First-principles data

r2SCAN meta-GGA predicts that an O atom (of a hydroxyl; neighbours Zn at 2.03 Å (which has 4 O), In at 2.19 Å (5 O), Zn at 2.42 Å (5 O); H at 0.977 Å; 0.98 Å from the defect) at interstitial H (charge +1; as a hydroxyl; nearest metals Ga at 2.3 Å, Zn at 2.5 Å, Zn at 2.5 Å, In at 2.6 Å and Zn at 2.7 Å) in amorphous form of InGaZnO4 (remark: not checked against measurements; a learned potential made the glass; without the cell's charged background, about 0.2 eV higher per unit of positive charge; with the core hole its sign may differ) has an initial-state O 1s binding-energy shift (relative to its element's mean in the defect-free film) of 0.91 eV and an initial-state O 1s binding-energy shift (relative to the same atom without the defect) of 1.42 eV.